DFT results

We ran r2SCAN meta-GGA on Na-for-Zr substitution in amorphous Ru50Zr50 (arithmetic mean over sites) (remark: not checked against measurements; a learned potential made the glass; only 1 site gave a value) and found that its substitutional defect formation energy (bulk Na and bulk Zr reservoirs) is 2.77 eV.
When Si/Ti-terminated TiSi(210) with one Ti atom 0.8 Å below the surface replaced by Nb (b < c < a setting) is calculated with r2SCAN+rVV10 on rescaled rev-vdW-DF2 geometries (remark: the same calculation in rev-vdW-DF2 missed its lab check on pure metals), the substitutional formation energy E_form (Nb supplied by solid niobium, Ti removed to solid titanium) is 0.15 eV and the ΔE_seg (this site minus the equivalent site at 5.1 Å depth) is -0.07 eV.
When the Si/Ti-terminated (131) surface of C54-structured TiSi2 containing one Ir-on-Si point defect at a depth of 0.5 Å (lattice parameters a < b < c, Ir moves off the lattice site on relaxation) is calculated with BEEF-vdW on rescaled rev-vdW-DF2 geometries (remark: the same calculation in rev-vdW-DF2 missed its lab check on pure metals; metastable, as a structure with a displaced host atom lies lower), the substitutional formation energy E_form (Ir supplied by solid iridium, Si removed to solid silicon) is -0.12 eV and the ΔE_seg (this site minus the equivalent site at 4.6 Å depth) is -1.15 eV.
We ran BEEF-vdW on rescaled rev-vdW-DF2 geometries on the tetragonal MoSi2(110) surface (Mo/Si-terminated) containing one I-on-Si point defect at a depth of 4.5 Å (remark: the same calculation in rev-vdW-DF2 missed its lab check on pure metals) and found that its I-for-Si substitutional energy with μ(I) = E(HI, gas) − ½E(H2, gas) and μ(Si) = E(solid Si) per atom is 4.78 eV.
When Co/Si-terminated CoSi2(110) with one Si atom 1.9 Å below the surface replaced by Sc is calculated with BEEF-vdW on rescaled rev-vdW-DF2 geometries (remark: the same calculation in rev-vdW-DF2 missed its lab check on pure metals), the substitutional formation energy E_form (Sc supplied by solid scandium, Si removed to solid silicon) is 0.22 eV and the ΔE_seg (this site minus the equivalent site at 3.8 Å depth) is 0.00 eV.
We ran BEEF-vdW on rescaled rev-vdW-DF2 geometries on one Ir atom filling a single Ta vacancy 0.8 Å beneath the Si-terminated (10-12) facet of TaSi2 (remark: the same calculation in rev-vdW-DF2 missed its lab check on pure metals) and found that its substitutional formation energy E_form (Ir supplied by solid iridium, Ta removed to solid tantalum) is -0.22 eV and its ΔE_seg (this site minus the equivalent site at 4.2 Å depth) is -1.31 eV.
We ran RPBE on rescaled rev-vdW-DF2 geometries on one Sc atom filling a single Zr vacancy 4.6 Å beneath the Si-terminated (021) facet of ZrSi2 (axis convention c < a < b) (remark: the same calculation in rev-vdW-DF2 missed its lab check on pure metals) and found that its substitutional formation energy E_form (Sc supplied by solid scandium, Zr removed to solid zirconium) is 0.43 eV.
When Sn incorporated at one Ru lattice site in the surface plane of RuAl(110) with mixed Al–Ru termination is calculated with r2SCAN+rVV10 on rescaled rev-vdW-DF2 geometries (remark: the same calculation in rev-vdW-DF2 missed its lab check on pure metals; the slab may have a lower magnetic state), the substitutional energy of Sn at the Ru site (reference states: crystalline α-Sn and Ru) is -1.10 eV and the ΔE_seg (this site minus the equivalent site at 4.2 Å depth) is -2.38 eV.
When Pt(111) with one Pt atom 2.3 Å below the surface replaced by Ir is calculated with rev-vdW-DF2 (remark: this method missed its lab check on pure metals), the substitutional formation energy E_form (Ir supplied by solid iridium, Pt removed to solid platinum) is 0.24 eV and the ΔE_seg (this site minus the equivalent site at 4.6 Å depth) is 0.04 eV.
When Ir in place of one Rh atom 0.2 Å below the Al/Rh-terminated RhAl(110) surface is calculated with rev-vdW-DF2 (remark: this method missed its lab check on pure metals), the substitutional formation energy E_form (Ir supplied by solid iridium, Rh removed to solid rhodium) is 0.25 eV.
When P-for-Zr substitution in amorphous Ru50Zr50 (arithmetic mean over sites) is calculated with r2SCAN meta-GGA (remark: not checked against measurements; a learned potential made the glass; only 1 site gave a value), the substitutional defect formation energy (bulk P and bulk Zr reservoirs) is 0.19 eV.
We ran r2SCAN meta-GGA on Pt-for-W substitution in amorphous Ni55W45 (arithmetic mean over sites) (remark: not checked against measurements; a learned potential made the glass; only 1 site gave a value) and found that its substitutional defect formation energy (bulk Pt and bulk W reservoirs) is -0.30 eV.
We ran BEEF-vdW on rescaled rev-vdW-DF2 geometries on F substituting for one Al atom at a depth of 5.7 Å in Al-terminated NiAl(100) (F does not stay on-site when relaxed) (remark: the same calculation in rev-vdW-DF2 missed its lab check on pure metals; the clean slab may be magnetic) and found that its F-for-Al substitutional energy with μ(F) = E(HF, gas) − ½E(H2, gas) and μ(Al) = E(solid Al) per atom is 3.62 eV.
We ran rev-vdW-DF2 on the Al/Sc-terminated (111) face of Al3Sc with one rhodium atom substituted at a top-layer aluminum site (Rh does not stay on-site when relaxed) (remark: this method missed its lab check on pure metals) and found that its substitutional formation energy E_form (Rh supplied by solid rhodium, Al removed to solid aluminum) is -0.48 eV and its ΔE_seg (this site minus the equivalent site at 4.9 Å depth) is 0.39 eV.
We ran RPBE on rescaled rev-vdW-DF2 geometries on the N-terminated ε-TaN(10-11) surface with one N atom 0.8 Å below it replaced by Ni (Ni does not stay on-site when relaxed) (remark: the same calculation in rev-vdW-DF2 missed its lab check on pure metals) and found that its substitution energy (Ni taken from ferromagnetic solid Ni, N returned to gaseous NH3 minus 3/2 H2) is 1.27 eV and its ΔE_seg (this site minus the equivalent site at 4.8 Å depth) is -3.65 eV.
We ran RPBE on rescaled rev-vdW-DF2 geometries on substitutional Mo at the Si site 2.6 Å below the Si/Ti-terminated Ti5Si3(0001) surface (remark: the same calculation in rev-vdW-DF2 missed its lab check on pure metals) and found that its substitutional formation energy E_form (Mo supplied by solid molybdenum, Si removed to solid silicon) is 2.54 eV and its ΔE_seg (this site minus the equivalent site at 5.1 Å depth) is -0.31 eV.
When La-for-Ru substitution in amorphous Ru72B28 (arithmetic mean over sites) is calculated with r2SCAN meta-GGA (remark: not checked against measurements; a learned potential made the glass), the substitutional defect formation energy (bulk La and bulk Ru reservoirs) is 1.16 eV.
When a single substitutional Zr impurity in the surface plane of Rh(110) is calculated with RPBE on rescaled rev-vdW-DF2 geometries (remark: the same calculation in rev-vdW-DF2 missed its lab check on pure metals), the substitutional formation energy E_form (Zr supplied by solid zirconium, Rh removed to solid rhodium) is -2.55 eV and the ΔE_seg (this site minus the equivalent site at 5.2 Å depth) is -0.38 eV.
We ran BEEF-vdW on rescaled rev-vdW-DF2 geometries on Pt in place of one Ni atom in the top plane of the ferromagnetic Ni(100) surface (remark: the same calculation in rev-vdW-DF2 missed its lab check on pure metals) and found that its E_sub (Pt from Pt(s), Ni to FM Ni(s)) is -0.45 eV and its ΔE_seg (this site minus the equivalent site at 5.2 Å depth) is -0.32 eV.
We ran BEEF-vdW on rescaled rev-vdW-DF2 geometries on one Zr atom filling a single Si vacancy 0.4 Å beneath the Sc-terminated (010) facet of ScSi (axis convention c < a < b) (remark: the same calculation in rev-vdW-DF2 missed its lab check on pure metals; not fully relaxed) and found that its substitutional formation energy E_form (Zr supplied by solid zirconium, Si removed to solid silicon) is 2.97 eV.
We ran BEEF-vdW on rescaled rev-vdW-DF2 geometries on a single Ir_Ti substitution 2.2 Å below the (100) surface of TiN (remark: the same calculation in rev-vdW-DF2 missed its lab check on pure metals) and found that its substitutional formation energy E_form (Ir supplied by solid iridium, Ti removed to solid titanium) is 6.26 eV and its ΔE_seg (this site minus the equivalent site at 4.2 Å depth) is -0.43 eV.
When Ga-for-Ti substitution in amorphous TiN (arithmetic mean over sites) is calculated with RPBE on r2SCAN geometries (remark: not checked against measurements; a learned potential made the glass), the substitutional defect formation energy (bulk Ga and bulk Ti reservoirs) is 3.23 eV.
When Bi-for-Ta substitution in amorphous Ta50C25N25 (arithmetic mean over sites) is calculated with PBEsol on r2SCAN geometries (remark: not checked against measurements; a learned potential made the glass), the substitutional defect formation energy (bulk Bi and bulk Ta reservoirs) is 4.70 eV.
We ran RPBE on r2SCAN geometries on Au-for-Ru substitution in amorphous Ru50Zr50 (arithmetic mean over sites) (remark: not checked against measurements; a learned potential made the glass) and found that its substitutional defect formation energy (bulk Au and bulk Ru reservoirs) is -0.34 eV.